At the DFT-r2SCAN level, cubic NiSiTe (F-43m) shows a formation energy of 0.17 eV/atom.

According to linear response in r2SCAN, LaRu2Ga2B (P4/mmm) has a r2SCAN electron-phonon coupling strength of 0.16.

At the DFT-HSE06 level, tetragonal Ti2Nd2O5S2 (I4/mmm) (remark: without LO-TO splitting) shows a highest-frequency Γ mode without LO–TO splitting of 902 cm⁻¹.

According to DFT-r2SCAN, monoclinic TaMg2N3 (C2/c) has a net magnetization of 0.00 Bohr magnetons per atom.

According to DFT-r2SCAN, Sc2CuAl (Fm-3m) has a mass density of 4.06 g/cm3, an E_compound − E_competing phases of 43 meV atom⁻¹, an atomisation energy per atom of 4.24 eV/atom and a N(E_F) of 0.62 per eV per atom.

At the r2SCAN, of the electrons alone, at long wavelengths level, orthorhombic Lu2PbS4 (Pnma) shows an index of refraction (n) of 2.703 and a linear birefringence of 0.016.

According to DFT-HSE06, pyrochlore lutetium stannate has a calculated E_gap of 4.42 eV.

According to HSE06+D3, HgBr2 (Cmc21) has a formation energy of -0.54 eV/atom. Measurements on HgBr2 (Cmc21) find a formation enthalpy of -40.7 kcal/mol (298 K).

According to DFT-r2SCAN, monoclinic MgH3SCl3 (Pm) has a mass density of 2.13 g/cm3 and an E_compound − E_competing phases of 20 meV atom⁻¹.

At the DFT (LDA) level, LiTaMoO6 (P31c) shows a formation energy of -2.62 eV/atom.

According to DFT-r2SCAN, ZrV2O7 (R-3m) has a mass density of 2.56 g/cm3, an E_compound − E_competing phases of -34 meV atom⁻¹ and an atomisation energy per atom of 6.38 eV/atom. In experiments on ZrV2O7 (cubic, Pa-3), the density is 3.0223 g/cm³ (ceramic, 300 K, XRD Rietveld refinement).

According to DFT-r2SCAN, orthorhombic CuTiP (Pnma) has an ω_ln of 26.2 meV and a λ_ep⟨(ħω)²⟩ with the r²SCAN functional of 133 meV².

According to r2SCAN+rVV10, orthorhombic Ba2S3 (Ibam) has a mass density of 3.57 g/cm3, an E_compound − E_competing phases of 311 meV atom⁻¹ and an atomisation energy per atom of 4.42 eV/atom. Measurements on Ba2S3 (I41md) find a density of 4.13 g/cm³ (single crystal, X-ray density, X-ray diffraction).

According to DFT-HSE06, monoclinic WTeO6 (P21/c) has a volume per atom of 12.5 Å3/atom.

At the r2SCAN+rVV10 level, AgSn5As3P (R3m) shows a formation energy of -0.03 eV/atom.

At the DFT-r2SCAN level, tetragonal Ag2BaGeSi (I4mm) shows a volume per atom of 22.4 Å3/atom.